First-principles data

At the r2SCAN+rVV10 level, the band of the rock of CH3 bonded to Si (mixed with the antisymmetric Si-C stretch of CH3 bonded to Si; the 3rd highest in wavenumber of 3 such; 2 modes per cell) at the reacting site before the step O-SiMe3* + Sn(NMe2)4 → O-Sn(NMe2)3* + SiMe3(NMe2) (earlier: SiMe3(NMe2) binds at O-H and loses NMe2 as HNMe2) on α-cristobalite SiO2(101) with 4.9 single silanols per nm² (1.6 nm² cell) shows a share of the named motion in the band of 70 %.